vacuum-separated Hf0.5Zr0.5O2 (101) slab containing 8 cation planes and constructed from the non-centrosymmetric orthorhombic structure (space group Pca2_1), c-axis polarization, alternating hafnium and zirconium planes, HCl uptake of 1 per 37 Å² per side by r2SCAN+rVV10 (remark: not checked against measurements; it may have no barrier to the lower form; sensitive to the arrangement of H; only metastable; the k-mesh can miss a band edge) => ionization potential of the positively poled surface 6.37 eV, ionisation energy I of the surface with negative bound charge 8.30 eV, E_vac − E_CBM at the positive polar face 3.13 eV, P− surface electron affinity 5.07 eV, calculated electronic band gap (counting any surface states) 3.24 eV
antipolar Pbca HfO2 (210) slab in vacuum (8 cation layers), hkl in the 10.0 × 5.2 × 5.0 Å cell setting, 6 H2O/73 Å² adsorbed on each face by one-shot HSE06 on r2SCAN+rVV10 orbitals and geometries (remark: not checked against measurements; sensitive to the arrangement of H; the k-mesh can miss a band edge) => E_vac − E_VBM averaged over both surfaces 7.12 eV, EA (average of both surfaces) 0.87 eV, calculated electronic band gap (counting any surface states) 6.25 eV
free-standing ZrO2 slab (parent phase: monoclinic P21/c, orientation: (-111), cation layers: 6), with 2 H2O taken up on each face, doped with 2 N for O and 1 O vacancy per 44 Å² cell, dopants in the outermost cation layer by one-shot HSE06 on r2SCAN+rVV10 orbitals and geometries (remark: not checked against measurements; sensitive to the arrangement of H; the k-mesh can miss a band edge) => IP (surface near the dopants) 6.39 eV, E_vac − E_VBM at the far surface 7.23 eV, χ (dopant-side surface) 1.15 eV, EA (far face) 1.98 eV, calculated electronic band gap (counting any surface states) 5.25 eV
4-cation-layer (0001) free-standing slab of La2O3 in the hexagonal P-3m1 phase, orientation referred to a 3.9 Å × 3.9 Å × 6.1 Å cell, 2×2 periodic cell, after adsorption of 3 HF per 53 Å² on each face by r2SCAN+rVV10 (remark: not checked against measurements; the film left that phase as it relaxed, and what it became depends on the search; the phase may yet survive in DFT; sensitive to the arrangement of H; the k-mesh can miss a band edge) => E_vac − E_VBM averaged over both surfaces 5.05 eV, EA (average of both surfaces) 0.83 eV, calculated electronic band gap (counting any surface states) 4.22 eV
vacuum-separated HfO2 (111) slab containing 6 cation planes and constructed from the non-centrosymmetric orthorhombic structure (space group Pca2_1), polar direction c, 1×2 lateral cell, positive face capped with 2 OH⁻ and negative face with 2 H⁺, 2 Al atoms on the Hf sublattice and 1 vacant O site per 90 Å² cell, dopants confined to the outermost cation layer of the negative-polarity face by one-shot HSE06 on r2SCAN+rVV10 orbitals and geometries (remark: not checked against measurements; includes a lasting rearrangement of the host; sensitive to the arrangement of H; the k-mesh can miss a band edge) => ionization potential of the positively poled surface 7.26 eV, ionisation energy I of the surface with negative bound charge 6.99 eV, E_vac − E_CBM at the positive polar face 1.70 eV, P− surface electron affinity 1.42 eV, calculated electronic band gap (counting any surface states) 5.56 eV